First-principles data

Task: estimate the DFT (PBEsol) result for Hg2RhAl3 in R-3m (at 10 GPa).
Answer: calculated band gap 0.00 eV

Q: What does DFT (PBEsol) give for CsBrCl2 in P63/mmc (remark: doubtful)?
A: The hole mass (harmonic mean over directions) is 2.118 m_e.

Q: What does DFT (r2SCAN) give for Al3In2P5 in R3m (-0.75% biaxial strain in the (10-10) plane)?
A: The volume is 22.3 Å³ per atom.

Q: What does DFT (r2SCAN) give for NaLiCa2Cl6 in R3?
A: The volume is 24.7 Å³ per atom.

Q: What does hybrid DFT (HSE06) give for Co2FeB4 in Immm?
A: The density of states within about 0.2 eV of the Fermi level is 0.164 states/eV per atom, the spin polarisation near the Fermi level is -19.93 % and the largest spin moment on one atom is 2.904 μB.

Q: What does DFT (PBEsol) give for Mn2PtAl3 in Pmmm (spins up-up-down-down)?
A: The volume is 12.9 Å³ per atom.

Task: estimate the SCAN result for AuTlBr4 in C2/m (remark: doubtful).
Answer: hole mass (harmonic mean over directions) 1.274 m_e

Q: What does DFT (r2SCAN) give for AuNb2 in C2/m?
A: The density of states within about 0.2 eV of the Fermi level is 0.865 states/eV per atom, the shear modulus (Hill average) is 52.26 GPa, the Young's modulus (Hill average) is 142.6 GPa, the Poisson's ratio (Hill average) is 0.365, the longitudinal speed of sound in a polycrystal is 4.543 km/s and the transverse speed of sound in a polycrystal is 2.097 km/s.